Calculated properties

Ru5Li4Ge3 (space group P3m1, No. 156) by r2SCAN meta-GGA (remark: the magnetic order is undecided) -> net magnetic moment 0.0 μB per atom
BaSiH2 (space group Pnma, No. 62) by DFT (PBEsol) -> net magnetic moment 0.0 μB per atom
Y4Gd2O9 (space group C2/m, No. 12) by DFT (PBE) -> net magnetic moment 0.0 μB per atom
Mn5K2Cl12 (space group P-1, No. 2) by r2SCAN+U+rVV10 -> net magnetic moment 0.0 μB per atom
Be2CuNaAs2 (space group P-3m1, No. 164) by HSEsol -> net magnetic moment 0.0 μB per atom
MoNaKO4 (space group P1, No. 1) by r2SCAN meta-GGA -> net magnetic moment 0.0 μB per atom
BaNaAs (space group P63mc, No. 186) by r2SCAN+rVV10 -> net magnetic moment 0.0 μB per atom
rock-salt ZrC (space group Fm-3m, No. 225) by DFT (PBEsol) -> net magnetic moment 0.0 μB per atom
MnKGeO4 (space group Pnma, No. 62) by r2SCAN+U+rVV10 -> net magnetic moment 0.6 μB per atom
Lu2RbF7 (space group C2/m, No. 12) by r2SCAN+rVV10 -> net magnetic moment 0.0 μB per atom
Zn2BO4H (space group P21, No. 4) by r2SCAN meta-GGA -> net magnetic moment 0.0 μB per atom
TlTaSe3 (space group P63mc) by r2SCAN+rVV10 -> net magnetic moment 0.0 μB per atom
V2HfS4 (space group P21212, No. 18) by r2SCAN meta-GGA -> net magnetic moment 0.0 μB per atom
CuSr2O2F2 (space group I4/mmm, No. 139) by r2SCAN+rVV10 -> net magnetic moment 0.0 μB per atom
SnLa3Se3 (space group I4/mmm, No. 139) by r2SCAN+rVV10 -> net magnetic moment 0.0 μB per atom
ReBaO3N (space group Pnma, No. 62) by HSE06 hybrid DFT -> net magnetic moment 0.0 μB per atom
La2CuGaO6 (space group C2/m) by r2SCAN meta-GGA -> net magnetic moment 0.0 μB per atom
TiPd2BO5 (space group P4/nmm, No. 129) by r2SCAN meta-GGA -> net magnetic moment 0.0 μB per atom
LuMn2S4 (space group Fd-3m) by r2SCAN meta-GGA -> net magnetic moment 1.3 μB per atom
LaRhP (space group P63/mmc) by r2SCAN meta-GGA -> net magnetic moment 0.0 μB per atom
AlKH4 (space group I41/a, No. 88) by HSE06 hybrid DFT -> net magnetic moment 0.0 μB per atom
CaRe2B2 (space group I4/mmm) by DFT (PBE) -> net magnetic moment 0.0 μB per atom
Li4OI2 (space group P4/mmm, No. 123) by DFT (PBE) -> net magnetic moment 0.0 μB per atom
Cu3WO6 (space group P1) by r2SCAN meta-GGA -> net magnetic moment 0.0 μB per atom